Compound, System, Theory, Remark, Result
"cation–anion codoped Pca2₁ ZrO2 (La on 6.25% of cation sites, Cl on 3.12% of anion sites)", "unstressed, one Zr30La2O62Cl2 SQS, +P to −P along the lowest unconstrained path located, 32 f.u. switched", HSE06 on r²SCAN+rVV10 geometries, the saddle is unconfirmed, theoretical band gap (at the transition state) 5.2 eV
monoclinic (P21/c) HfO2 with Al on 12.5% of the cation sites and Mo on 6.25% of the cation sites, "stress-free, one quasi-random Hf26Al4Mo2O64 cell", HSE06 hybrid DFT, not checked against measurements, theoretical band gap (counting any defect levels) 3.4 eV
polar orthorhombic (Pca21) ZrO2 with Ho on 6.25% of the cation sites and compensating vacancies on 1.56% of the O sites, "stress-free, one quasi-random Zr30Ho2O63 cell", DFT (PBEsol), not checked against measurements; 4f levels left out, theoretical band gap (counting any defect levels) 3.3 eV
polar orthorhombic Pca21 phase of ZrO2 codoped with nitrogen on 1.56% and hydrogen on 1.56% of the anion sites, "zero stress, Zr32O62NH supercell, lowest-energy unconstrained polarization switching path found for 32 formula units", HSE06 on r²SCAN+rVV10 geometries, -, theoretical band gap (at the transition state) 5.2 eV
polar orthorhombic HfO2 (space group 29) with a cation-site Ti fraction of 12.5%, "in-plane lattice fixed to the polar phase's (111) plane at 0% biaxial strain, most stable orientation of this phase, one Hf28Ti4O64 special quasirandom structure", DFT (PBEsol), not checked against measurements, theoretical band gap (counting any defect levels) 2.9 eV
polar orthorhombic Hf0.5Zr0.5O2 (space group 29) with cation-site Er at 6.25% and compensating O vacancies on 1.56% of the O sublattice, "(111) film, 0% biaxial strain, Hf15Zr15Er2O63 SQS cell, homogeneous polarization switching with polar and spacer layers interchanged", HSE06 on r²SCAN+rVV10 geometries, 4f levels left out, theoretical band gap (at the transition state) 5.2 eV
orthorhombic Pca2_1 Hf0.5Zr0.5O2 with Al and Gd on 3.12% and 3.12% of the cation sites and compensating V_O on 1.56% of the O sites, "zero stress, one Hf15Zr15AlGdO63 special quasirandom structure (SQS)", r2SCAN meta-GGA, not checked against measurements; 4f levels left out, theoretical band gap (counting any defect levels) 4.2 eV
"SrTiO3/SrHfO3 superlattice (perovskite structure, (001) orientation)", "layers alternately 1 and 3 cation planes thick, stress-free, Pc space group", DD-PBE0 on r²SCAN+rVV10 geometries, not checked against measurements, theoretical band gap 4.9 eV